InGaZnO4 quenched into the amorphous state at 3 K ps⁻¹, O atom (bonded to 1 In, 1 Ga and 1 Zn; 2.91 Å from the defect) at interstitial H (charge -1; as H on metal; nearest metals Zn at 1.7 Å, In at 2.0 Å, Ga at 2.4 Å, Zn at 3.0 Å and Ga at 3.1 Å)
functional: LAK on r2SCAN geometries
remark: such values missed their lab check; a learned potential made the glass; usually not the lowest form at this charge
electric quadrupole coupling constant C_Q of the O-17 nucleus: 4.97 MHz